Computed values

Task: estimate the r2SCAN+U result for CaTiP2O6 [No. 2].
Answer: ΔE_f -2.80 eV/atom

Task: estimate the DFT (r2SCAN) result for Be4AlO4N [No. 156].
Answer: crystal density 3.22 g/cm³, decomposition energy (negative if stable) 79 meV per atom and atomisation energy per atom 6.12 eV/atom

Q: What does DFT (r2SCAN) give for Li23Mg6V3N16 [No. 217]?
A: The ΔE_f is -0.79 eV/atom.

Q: What does hybrid DFT (HSE06) give for CrVO4-type iron vanadate?
A: The calculated bandgap is 3.40 eV.
In the lab, FeVO4 (phase I, P-1) shows a band gap of 2.1 eV.

Q: What does r2SCAN+U give for SrCr3O4 [No. 223]?
A: The shear modulus is 84 GPa and the Young's modulus E is 213 GPa.

Task: estimate the DFT (r2SCAN) result for Ta2Co9Si(10-10) surface [No. 164].
Answer: surface energy per unit area 2.48 J/m2

Task: estimate the DFT (r2SCAN) result for CaCuBi [P63/mmc].
Answer: ΔE_f -0.57 eV/atom

Q: What does DFT (r2SCAN) give for CaTh2Sc [Pmmn]?
A: The ΔE_f is 0.06 eV/atom.

Task: estimate the DFT (r2SCAN) result for the (100) surface of LiBO2 [P41212].
Answer: surface energy per unit area 0.70 J/m2

Q: What does DFT (r2SCAN) give for Zr2Ir3Pt3 [P4mm]?
A: The bulk modulus K is 264 GPa.

Q: What does DFT (r2SCAN) give for Fe3RhAl4(104) surface [No. 123]?
A: The work function Φ is 4.63 eV.

Q: What does DFT (r2SCAN) give for ZnZrN [No. 51]?
A: The ΔE_f is -1.26 eV/atom.

Task: estimate the r2SCAN linear response result for LiYCu2O4 [No. 139] (remark: above the gap, and may be far too high).
Answer: linear-response magnon bandwidth W 609 meV

Task: estimate the derived from diffusion Monte Carlo on cohesion (with LDA's fixed nodes) and from the RPA on formation and cohesion (on r2SCAN's orbitals) result for alpha-boron oxide [No. 152].
Answer: RPA underbinding in the cohesive energy 0.41 eV/atom

Task: estimate the DFT (r2SCAN) result for Ta5Mo2C5 [I4/mmm].
Answer: ΔE_f -0.59 eV/atom

Task: estimate the r2SCAN+U result for Tm2Cr2O7 [I41/a].
Answer: bulk modulus K 219 GPa